First-principles data

[r2SCAN] monoclinic magnesium gold tantalum oxide Mg₂Au₃TaO₆ in C2/m, (100) facet: surface energy = 0.91 J/m2
[HSE06] (SF6)(F2) in R-3: calculated band gap = 6.78 eV
[RPBE] hexagonal lithium copper arsenide Li₂CuAs in P6₃/mmc, (0001) facet, slab: large: adsorption energy of H by RPBE = 0.19 eV, adsorption energy of CO by RPBE = -0.28 eV, adsorption energy of H less that of CO by RPBE = 0.47 eV
[r2SCAN] rhombohedral Ba-Ce-Ir compound BaCe₂Ir₅ in R3̄m (remark: the magnetic order is undecided): largest atomic moment = 0.36 μB, magnetisation = 0.04 T, size of the spin polarisation at Fermi level = 15 %
[r2SCAN] rhombohedral titanium niobium carbide TiNbC₂ in R3̄m, interstitial hydrogen: binding energy of one added H atom = -1.27 eV, volume that one added H atom takes up = 2.7 Å³, change of the cell's net moment with one H atom added = 0.00 μB
[r2SCAN] CeTm2Co in Pnma: shear modulus = 26 GPa, Young's modulus = 67 GPa
[r2SCAN] orthorhombic W-Re-Pt compound WRePt₂ in Pmm2: shear modulus = 151 GPa, Young's modulus = 394 GPa
[r2SCAN+rVV10] orthorhombic K₂MgNb₂O₄F₆ in Fmm2: energy of formation = -3.26 eV/atom
[r2SCAN+rVV10] tetragonal Ti-Re-Hg compound Ti₅Re₄Hg₃ in P4/mmm: mean surface energy of the equilibrium shape = 1.46 J/m², share of the equilibrium shape on its main form of face = 58 %, flatness of the equilibrium shape = 2.76, elongation of the equilibrium shape = 1, sphericity of the equilibrium shape = 0.77, formation energy of a 5 nm particle = -0.069 eV per atom
[r2SCAN+rVV10] monoclinic K₈FeSb₇S₁₆ in C2: density = 3.14 g/cm³, energy above competing phases = 31 meV/atom, cohesive energy = 3.39 eV/atom
[r2SCAN+rVV10] monoclinic Bi₂GaZrVO₉ in Cm: energy of formation = -2.28 eV/atom
[r2SCAN] rhombohedral zinc molybdenum oxide Zn₂Mo₃O₈ in R3̄m, (011̄8) facet (remark: perhaps lowered by a distortion): surface energy = 1.44 J/m2
[HSE06] rhombohedral NaAsTe in R3̄: calculated least direct gap = 1.67 eV, calculated band gap with spin-orbit coupling = 1.58 eV
[r2SCAN+rVV10] orthorhombic lead tin oxide PbSn₉O₂₀ in Cmmm, (100) facet: semilocal electron affinity = 6.74 eV, semilocal ionisation energy = 8.08 eV
[r2SCAN] Li2O in Fm-3m: Fröhlich coupling α of the electrons = 1.98, binding of the electrons' large polaron = 185.1 meV, mass of the electrons' large polaron = 0.767 mₑ, Fröhlich coupling α of the holes = 4.24, binding of the holes' large polaron = 410.2 meV, mass of the holes' large polaron = 8.129 mₑ
[HSE06+D3] orthorhombic cesium zinc aluminum telluride CsZnAlTe₃ in P222₁: calculated least direct gap = 2.42 eV, calculated band gap with spin-orbit coupling = 2.20 eV, density = 5.21 g/cm³, energy above competing phases = 53 meV/atom
[r2SCAN+U] tetragonal nickel iron oxide Ni₄FeO₅ in I4/m: calculated least direct gap = 2.23 eV
[HSE06] KLiSiAs2 in Fddd: calculated least direct gap = 1.82 eV, calculated band gap with spin-orbit coupling = 1.73 eV
[r2SCAN] orthorhombic aluminum tungsten nitride Al₂W₃N₆ in Cmcm, (011) facet: surface energy = 2.42 J/m2
[HSE06] monoclinic Cd₂BeTe₂I₂ in C2: calculated band gap = 2.52 eV
[r2SCAN] Zr3Mo2Si3C in P63/mcm, (0001) surface: surface energy = 2.29 J/m2
[r2SCAN] monoclinic scandium tantalum carbide Sc₄Ta₂C₅ in C2/m (remark: the magnetic order is undecided): largest atomic moment = 0.03 μB, magnetisation = 0.06 T, size of the spin polarisation at Fermi level = 42 %
[r2SCAN] K2TlIn3O6 in C2/m, (001) surface (remark: may be polar): surface energy = 1.67 J/m2
[r2SCAN+U] cubic bismuth iron oxide Bi₃Fe₅O₁₂ in Ia3̄d: energy of formation = -1.57 eV/atom
[r2SCAN+rVV10] tetragonal copper magnesium oxide Cu₄MgO₅ in I4/m: volume = 9.8 Å³/atom
[r2SCAN] ZrTi3O8 in C222: bulk modulus = 192 GPa
[r2SCAN+rVV10] monoclinic cesium rubidium platinum telluride Cs₅RbPtTe₂ in Pm: density = 4.86 g/cm³, energy above competing phases = 27 meV/atom, cohesive energy = 2.61 eV/atom
[PBEsol] tetragonal Ba-Mg-Pd compound BaMgPd in P4/nmm: bulk modulus = 30 GPa
[r2SCAN] monoclinic barium tin molybdenum oxide Ba₃SnMo₄O₁₆ in C2: energy of formation = -2.54 eV/atom
[r2SCAN] Na3Ca2SbO6 in Fddd, (103) surface: adsorption energy of whole H2 in r2SCAN = -0.08 eV
[r2SCAN] monoclinic magnesium scandium selenide MgSc₂Se₄ in P2₁/c: net moment = 0.00 μB/atom
[r2SCAN] tetragonal lithium palladium scandium telluride LiPd₂ScTe₂ in I4̄2d, (110) facet (remark: on (110), next to Pd): barrier to splitting gaseous H2 in r2SCAN = 0.01 eV, barrier to splitting adsorbed H2 in r2SCAN = 0.22 eV, transition-state energy for splitting H2 in r2SCAN = 0.01 eV, energy of H2's fragments side by side in r2SCAN = -0.03 eV